Simulation summary

We ran r²SCAN+SOC on Mg2Cu3Ge [R-3m] and found that its density of states within about 0.2 eV of the Fermi level is 0.249 states/eV per atom.
When tetragonal Y2GaSb4 [P-4m2] is calculated with WC, the density of states within about 0.2 eV of the Fermi level is 0.376 states/eV per atom.
We ran LDA (VWN) on rhombohedral LiInTe2 [R-3m] (cell parameters taken from LiLuTe2) and found that its density of states within about 0.2 eV of the Fermi level is 0.335 states/eV per atom and its mean Fermi velocity is 3.200 10⁵ m/s.
When NiAs-type TiAs is calculated with rev-vdW-DF2, the density of states within about 0.2 eV of the Fermi level is 0.827 states/eV per atom and the mean Fermi velocity is 2.920 10⁵ m/s.
We ran r²SCAN+rVV10 on orthorhombic Pb2TiSe2S2 [Fmm2] (cell parameters taken from Cd2TiSe2S2) and found that its density of states within about 0.2 eV of the Fermi level is 0.121 states/eV per atom.
We ran DFT (LDA) on orthorhombic Mo [Ibam] and found that its density of states within about 0.2 eV of the Fermi level is 1.077 states/eV per atom.
When tetragonal BaCuSn3 [I4mm] ((100) plane strained biaxially by +1%, remaining dimensions unchanged) is calculated with BEEF-vdW, the density of states within about 0.2 eV of the Fermi level is 0.313 states/eV per atom, the energy relative to the unstrained cell is 1.423 meV/atom and the mean in-plane stress, positive in tension is 0.857 GPa.
We ran HSEsol on rhombohedral Tl2Ga2AlSb5 [R3m] and found that its density of states within about 0.2 eV of the Fermi level is 0.022 states/eV per atom.
We ran hybrid DFT (HSE06) on rhombohedral Zr3Bi2 [R-3m] and found that its density of states within about 0.2 eV of the Fermi level is 0.610 states/eV per atom.
We ran hybrid DFT (HSE06) on tetragonal KS8 [I4/mmm] and found that its density of states within about 0.2 eV of the Fermi level is 0.503 states/eV per atom.
We ran DFT (LDA) on HfTi2 [P-62m] (on the lattice of HfZr2) and found that its density of states within about 0.2 eV of the Fermi level is 1.351 states/eV per atom.
When tetragonal Sb2CrO2Se3 [I4/mmm] is calculated with DFT (r2SCAN), the density of states within about 0.2 eV of the Fermi level is 0.552 states/eV per atom, the spin polarisation near the Fermi level is 26.65 % and the largest spin moment on one atom is 3.102 μB.
When Ni2CuGa [P4/mmm] (+2.25% shear strain between [110] and [001]) is calculated with WC, the density of states within about 0.2 eV of the Fermi level is 0.314 states/eV per atom.
We ran rMS-RPBEl on hexagonal Ni2Si3 [P6_3/mmc] (cell parameters taken from Pt2Si3) and found that its density of states within about 0.2 eV of the Fermi level is 0.340 states/eV per atom.
When tetragonal LaPdGe2Si [I4mm] ((100) plane strained biaxially by +2%, remaining dimensions unchanged) is calculated with DFT (r2SCAN), the density of states within about 0.2 eV of the Fermi level is 0.242 states/eV per atom and the mean in-plane stress, positive in tension is 3.939 GPa.
We ran DFT-PBEsol on orthorhombic Ba2Zn3S5 [Cmmm] and found that its density of states within about 0.2 eV of the Fermi level is 0.176 states/eV per atom.
We ran DFT (r2SCAN) on Mg3PtCu2 [P4/mmm] and found that its density of states within about 0.2 eV of the Fermi level is 0.306 states/eV per atom, its Drude plasma energy (mean over directions) is 7.575 eV, its Drude plasma energy (in the basal plane) is 7.836 eV, its Drude plasma energy (along c) is 7.025 eV, its resistivity times mean free path, ρλ (mean over directions) is 8.981 10⁻¹⁶ Ω m² and its resistivity times mean free path, ρλ (in the basal plane) is 8.162 10⁻¹⁶ Ω m².
When trigonal NbWSSe3 [P3m1] is calculated with HISS, the density of states within about 0.2 eV of the Fermi level is 0.355 states/eV per atom.
When orthorhombic MnFeB2 [Imm2] is calculated with hybrid DFT (HSE06) (remark: doubtful: a missing or small moment may come from starting with too little spin, or none), the density of states within about 0.2 eV of the Fermi level is 0.170 states/eV per atom and the mean Fermi velocity is 5.056 10⁵ m/s.
We ran DFT (LDA) on hexagonal ZrNbGaC [P-6m2] and found that its density of states within about 0.2 eV of the Fermi level is 0.335 states/eV per atom.
When monoclinic Ni2Ag5 [C2/m] is calculated with DFT-PBEsol, the density of states within about 0.2 eV of the Fermi level is 0.595 states/eV per atom, the shear modulus (Hill average) is 39.15 GPa, the Young's modulus (Hill average) is 107.4 GPa, the Poisson's ratio (Hill average) is 0.371, the longitudinal speed of sound in a polycrystal is 4.269 km/s and the transverse speed of sound in a polycrystal is 1.931 km/s.
When NaBi2 [Fd-3m] is calculated with MS2 (remark: doubtful), the density of states within about 0.2 eV of the Fermi level is 0.635 states/eV per atom.
When hexagonal V4C2AsSe [P-6m2] is calculated with PBEsol+SOC, the density of states within about 0.2 eV of the Fermi level is 0.701 states/eV per atom.
When InPb [P4/mmm] (on the lattice of InSn) is calculated with DFT-PBEsol, the density of states within about 0.2 eV of the Fermi level is 0.465 states/eV per atom and the mean Fermi velocity is 11.63 10⁵ m/s.